compound; symmetry; case; method; remark; result
Hf2VSSe5; P3m1; on the lattice of Hf2SnSSe5; EV93; -; magnetization M 0.1 μB per atom
CdHg2MnS4; Cm, No. 8; -; r²SCAN; not the ground state; magnetization M 0.6 μB per atom
calcium nitride (Ca3N2); P-3m1, No. 164; biaxially strained by +2.4% in the (10-10) plane; SOGGA; -; volume 17 Å³/atom
Ba4PSb; P4/mmm, No. 123; -; MACE-MPA-0 (machine-learned potential); -; compression modulus 30 GPa